Calculated properties

Task: estimate the PBEsol+DMFT result for IrNiSn$_4$ in No. 166.
Answer: calculated bandgap 0.00 eV

Q: What does hybrid DFT (HSE06) give for MgTaZn in No. 129?
A: The calculated bandgap is 0.00 eV.

Task: estimate the HSEsol+SOC result for InGaBi2S2 in Cm (+2.25% shear strain between [001] and [010]).
Answer: calculated bandgap 0.43 eV

Q: What does HSE06+D3(BJ) give for ScOBr (scandium oxybromide) in No. 74?
A: The calculated bandgap is 4.93 eV.

Task: estimate the hybrid DFT (HSE06) result for GaAl$_2$P$_2$As in No. 119 ([110] axis strained uniaxially by +3%).
Answer: calculated bandgap 2.09 eV

Task: estimate the HSE06+D3 result for NbSe2Br2 in C2/m.
Answer: calculated bandgap 1.88 eV

Q: What does HSEsol give for In$_2$Ga$_5$As$_7$ in No. 160?
A: The calculated bandgap is 0.73 eV.

Task: estimate the DFT (r2SCAN) result for ZrTi$_5$O$_3$ in No. 157.
Answer: calculated bandgap 0.00 eV

Q: What does LDA (VWN) give for ZrPdAl2 in Cmcm?
A: The calculated bandgap is 0.00 eV.

Task: estimate the hybrid DFT (HSE06) result for Ti$_2$RuSi$_2$ in No. 71 (under biaxial strain of +1.6% in the (001) plane).
Answer: calculated bandgap 0.00 eV

Q: What does HSE03 give for ZrNi$_2$Cd$_3$ in No. 191?
A: The calculated bandgap is 0.00 eV.

Q: What does revTPSS give for TaAu3Al2 in P4/mmm?
A: The calculated bandgap is 0.00 eV.

Q: What does HSE12s+SOC give for LaRh3Al2 in P6/mmm (on the lattice of LaAg3Al2)?
A: The calculated bandgap is 0.00 eV.

Q: What does HSE12 give for CaScCu$_2$Ga$_2$ in No. 164?
A: The calculated bandgap is 0.00 eV.

Task: estimate the hybrid DFT (HSE06) result for Rb$_2$Pd$_3$Se$_4$ in No. 69.
Answer: calculated bandgap 1.69 eV

Task: estimate the DD-r2SCANH result for NaPbIrH$_6$ in No. 156.
Answer: calculated bandgap 3.46 eV